{"formula": "monoclinic Fe3MnNiPd", "sg": "Pm", "case": "Au_{Pd}, 1 in 6", "xc": "HSE06 hybrid DFT", "density of states within about 0.4 eV of the Fermi level [states/eV per atom]": 0.326, "spin polarisation near the Fermi level [%]": -28.64}
{"formula": "triclinic ordered Mg0.125Zn0.875S0.875Te0.125", "sg": "P1", "case": "V_{S}^{×} (site 6 of 7), 32-atom cell, from the pure elements", "xc": "r2SCAN+SOC", "remark": "doubtful: it includes the strain energy of another functional's geometry", "formation energy [eV]": 4.2}
{"formula": "La2Au4ZnGa3", "sg": "P-4m2", "case": "In substituting for Ga (5-fold site), 1 in 12", "xc": "HSE06 hybrid DFT", "density of states within about 0.4 eV of the Fermi level [states/eV per atom]": 0.460}
{"formula": "rock-salt SnSe", "sg": "Fm-3m", "case": "Ca substituting for Sn, 1 in 16", "xc": "DFT (PBEsol)", "calculated gap between filled and empty levels [eV]": 0.000}
{"formula": "tetragonal Ag4Se4Ti", "sg": "I-4", "xc": "DFT-LDA", "calculated widest gap near the Fermi level [eV]": 0.860, "calculated gap between filled and empty levels [eV]": 0.860}
{"formula": "tetragonal Pb3SeSn2Te4", "sg": "I4/mmm", "case": "(100) slab, 6.7 Å film", "xc": "HSE06 hybrid DFT", "calculated band gap [eV]": 0.0}
{"formula": "CuPbAsO4", "sg": "P-1", "case": "(010) surface, 11.4 Å film", "xc": "r2SCAN+SOC", "remark": "doubtful: it includes the strain energy of another functional's geometry", "surface energy [J/m2]": 0.3}
{"formula": "monoclinic BiLaO4", "sg": "C2/c", "xc": "MACE-MPA-0 (machine-learned potential)", "remark": "without LO-TO splitting", "highest zone-center phonon frequency [cm-1]": 568}